Calculated properties

compound & space group & case & method & remark & result \\
\hline
otherwise clean Si0.5Ge0.5(001)-2×1, strained to the lattice of Si (−2.0%) & - & reaction CH3* → CH2* + H* (decomposition of an adsorbed fragment; the group's H moves to a surface Si atom that is two bonds from its site) at the two atoms of one dimer (Si-CH3 and Si-H), 2.36 nm² cell & r²SCAN+rVV10 & one random arrangement of the alloy; the reference surface relaxed to a lower form & H-Si internuclear distance across the new bond in the optimized product structure 1.50 Å \\
HfZrO4 & Pc & La on Zr's site next to W on Hf's site, polar orthorhombic phase, Hf and Zr in alternate (001) planes, charge -3, spin 1, about C1 symmetry, nucleus: Zr with 7 O at 2.06 to 2.22 Å, 3.46 Å from the atom with the most spin & PBEsol on HSE06 geometries & not checked against measurements & ⁹¹Zr quadrupole coupling constant C_Q 24.5 MHz \\
4H-carborundum & - & vacancy-titanium pair (VSi–TiSi), h and k Si sites, moment 2 μB for q = 0 and 3 μB for q = -1, metastable structure for q = 0 & HSE06 hybrid DFT & the same atoms are lower as another defect; may be a broken-symmetry spin state; the spin is unsure; the pair isn't bound at some charges; such barriers missed their lab check, and real ones can be far lower & classical barrier to hole trapping by the defect in charge state -1, from configuration-coordinate curves 0.61 eV; Marcus barrier for hole capture in charge state -1 0.61 eV \\
amorphous Ga-Zn-O with Ga:Zn = 2:1 & - & Ga atom (neighbours O at 1.80, 1.86 and 1.92 Å; H at 1.65 Å; nearest metal Zn at 3.06 Å; 1.65 Å from the defect) at an O vacancy holding one H (charge +1; as H on metal; the missing O was bonded to 2 Ga and 1 Zn; nearest metals Zn at 1.9 Å, Ga at 2.0 Å, Ga at 2.5 Å, Ga at 3.1 Å and Ga at 3.2 Å) & HSE06 ΔSCF on r²SCAN geometries & not checked against measurements; a learned potential made the glass; without the cell's charged background, about 0.2 eV higher per unit of positive charge & core-electron binding energy shift ΔCEBE of Ga 2p from the Ga mean in the defect-free film 0.43 eV \\
magnesium monoxide & - & titanium-scandium pair (TiMg–ScMg), charge +1, spin 1, about C2v symmetry, nucleus: Sc with 6 O at 2.10 to 2.13 Å, part of the defect, 2.88 Å from the atom with the most spin & PBEsol on HSE06 geometries & - & ∫(ρ↑ − ρ↓) dV over the atom's Voronoi cell 0.213 electrons \\
OH* on CoSi2(111) (Si-terminated) with 9.9 N per nm² pre-adsorbed & - & A = 1.12 nm² & r²SCAN+rVV10//rev-vdW-DF2 & the same calculation in rev-vdW-DF2 missed its lab check on clean surfaces; the surface itself rearranges; the layer rearranges into a higher form than its reference, and a lower one may exist; may include a further rebuilding of the surface & E_f (vs. H2O(g), H2(g)) -2.12 eV; ΔΔE_ads vs. clean surface (positive = weaker binding) -1.29 eV \\
amorphous Si3N4 at surface coverages of 4.3 nm⁻² for NH2 and 4.3 nm⁻² for NH & - & band of the Si-N stretch of NH bonded to Hf and two Si (one mode per cell) at the reacting site after the step N-H* + Hf(NMe2)4 → N-Hf(NMe2)3* + HNMe2, simulation cell of 1.2 nm² & DFT (PBEsol) & one small patch, and a learned potential made the glass; the product may have lower forms & average length of the bonds undergoing the stretching vibration 1.776 Å \\
monoclinic zirconium(IV) oxide & - & technetium incorporated on the zirconium sublattice (TcZr), total magnetic moment 2 μB for q = +1 and 3 μB for q = 0 & DD-r²SCAN & such barriers missed their lab check, and real ones can be far lower & nonradiative electron capture barrier in the Marcus approximation, charge state +1 before capture 0.99 eV \\
single Si atom adsorbed on Ni(100) & - & - & RPBE & - & shortest interatomic distance to Ni at the top of the lowest hopping barrier 2.17 Å; perpendicular height at the transition state for the most favourable hop, referenced to the clean surface's highest atom 1.74 Å; Bader charge at the transition state of the lowest-barrier hop 0.50 e; magnitude of the adatom's Hirshfeld spin moment at the transition state of the lowest-barrier hop 0.10 Bohr magnetons \\
gallium mononitride & - & gallium-cadmium pair (Ga_i–Cd_Ga), charge +1, spin 1/2, about Cs symmetry, nucleus: N with 3 Ga at 1.90 to 1.92 Å and 1 Cd at 2.21 Å, 2.73 Å from the atom with the most spin, mean of 2 alike & HSE06 hybrid DFT & this charge is never the stable one & ¹⁴N principal hyperfine coupling constant (smallest in magnitude) 35.7 MHz; ¹⁴N A-tensor eigenvalue of intermediate magnitude 35.7 MHz; principal ¹⁴N hyperfine coupling constant of largest magnitude 51.2 MHz; core spin-polarisation contribution to the ¹⁴N Fermi contact term -4.58 MHz \\
the fifth intermediate in the aqueous oxidation of the Ge-Si bond of Ge(OH)3-SiH3 (a cluster model of SiGe) by peracetic acid with HF & - & 3 further explicit waters, etchant at 1 mol/L, its parts already together, multistep oxidation; at this point: with the bond broken and nothing in its place & B3LYP-D4/C-PCM & - & Ge–Si_LG distance (LG: leaving group) 6.322 Å \\
third transition structure in the aqueous H2O2 etching of the Mo-O bond of MoO2(OH)-OMoO2OH, a MoO3 cluster model, with the O-O bond of H2O2 left whole & - & 3 further explicit waters, etchant at 1 mol/L, a path on which the metal first binds the new group; at this point: H transfer & ωB97M-V/SMD//B3LYP-D4 & - & Wiberg bond order (WBO) of the molybdenum–oxygen bond to the leaving group 0.72; partial charge on the central Mo from IAO population analysis 1.90 e; IAO charge q(O) of the leaving atom -0.86 e \\
Si3Ge:Cd (P-4m2, [Cd] = 7.5×10²⁰ cm⁻³, 2.08% of Si sites) & - & ordered alloy host, neutral dopants in a periodic supercell, site with 2 Si and 2 Ge neighbors, lattice fixed at undoped r2SCAN values, C_2v site & r2SCAN meta-GGA & not checked against measurements; another form is close in energy, and other methods may prefer it & average Cd nearest-neighbor distance 2.539 Å; length of the shortest bond to cadmium 2.504 Å; length of the longest bond between cadmium and its nearest neighbours 2.574 Å; deviation of the cadmium position from the ideal site 0.07 Å; average bond length of the replaced host atom before doping 2.379 Å; average relative change in lattice parameter for an unconstrained cell 0.249 % \\
iron monoaluminide & Pm-3m & pure shear stress on the (110) plane in the [001] direction & RPBE & not checked against measurements; in r2SCAN an instability sets in before the peak & engineering shear strain γ_m corresponding to the stress maximum 24.5 % \\
O_i in the SiO2/Si(001) interface region under +1.5% biaxial strain & - & 5.1 Å into the amorphous SiO2 from interface 2, bonded to 1 O + 1 Si at charge 0, bonded to 2 Si at charge -2, Fermi level at the VBM of Si, against O2 molecules & HSE06 hybrid DFT & one site in one model; not converged with the cell's size; its depth differs with its charge; not checked against measurements & formation energy, charge state -2 2.37 eV \\
a single Ni adatom on Mo(110) under 3% of biaxial tension & - & - & r²SCAN+rVV10 & - & d_min(adatom–Mo) at the lowest-energy adsorption site 2.38 Å; z_ad − z_top(clean) at the lowest-energy site 1.66 Å; Bader charge q in the most favorable site -0.44 e; absolute value of the Hirshfeld-projected spin moment on the adatom, most stable site 0.00 Bohr magnetons \\